DFT results

When the aqueous conversion of [Cu(C6H4O2)(OH)(H2O)]⁻ (square planar, doublet, ligand bound by 2 phenolic O) to [Cu(C6H4O2)(OH)(H2O)2]⁻ (square pyramidal, doublet, ligand bound by 2 phenolic O) (balanced by liquid water; ligand, in any protonation state: catecholate) is calculated with ωB97M-V/SMD//B3LYP-D4 with 12 explicit outer waters and a learned potential's vibrations (remark: not checked against measurements; unsure by about 10 kJ/mol), the standard Gibbs energy change at 25 °C is 4.0 kJ/mol.
When the reaction Ni(dmap)* → Ni(CH3N(CH3)CHCH(CH3)O)* + H* on Ni/Si-terminated NiSi(111) (dmap: 1-dimethylamino-2-propoxide) is calculated with rev-vdW-DF2, the C-H distance in the transition state (breaking bond) is 1.67 Å, the magnitude of the transition state's imaginary frequency (rigid slab) is 919 cm-1, the net Bader charge on the adsorbate in the transition state is -1.03 e and the zero-point correction to the forward barrier is -0.17 eV.
We ran PBEsol (partly with r2SCAN force constants) + Boltzmann transport (3- and 4-phonon and isotope scattering) on cubic boron monoarsenide (F-43m) (at 300 K within the relaxation time approximation) and found that its phonon frequency (below which 10% of the heat is carried) is 2.7 THz, its phonon frequency (below which 50% of the heat is carried) is 5.4 THz and its phonon frequency (below which 90% of the heat is carried) is 7.0 THz.
We ran a collision-limit estimate on CCSD(T)//PBE0-D3(BJ) on the gas-phase reaction In(SiH3)Cl2 → InCl2 + SiH3 (remark: not checked against measurements) and found that its log10 of an upper bound on the high-pressure rate constant in s⁻¹ (200 °C) is -9.9, its log10 of an upper bound on the high-pressure rate constant in s⁻¹ (300 °C) is -5.0 and its log10 of an upper bound on the high-pressure rate constant in s⁻¹ (400 °C) is -1.5.